Simulation summary

RuH(O)F3 + SiH4 → RuH2(O)F2 + SiH3F (gas-phase ligand exchange)
functional: CCSD(T)//ωB97X-D3(BJ)
remark: not checked against measurements; a species has a lower, rearranged form
reaction enthalpy at 298 K: -167.7 kJ/mol

Ti(CH3)Cl3 + AlCl3 → TiCl4 + Al(CH3)Cl2 (gas-phase ligand exchange)
functional: r2SCAN-D4//ωB97X-D3(BJ)
remark: not checked against measurements
reaction enthalpy at 298 K: -24.7 kJ/mol

gas-phase insertion reaction of GeH2 with AlH(CH3)2 giving AlH(GeH2CH3)(CH3)
functional: PW6B95-D3(BJ)//ωB97X-D3(BJ)
reaction enthalpy at 298 K: -159.4 kJ/mol

the gas-phase protolysis AlCl3 + CH3C(O)OH → Al(CH3C(O)O)Cl2 + HCl
functional: PW6B95-D3(BJ)//ωB97X-D3(BJ)
reaction enthalpy at 298 K: -69.0 kJ/mol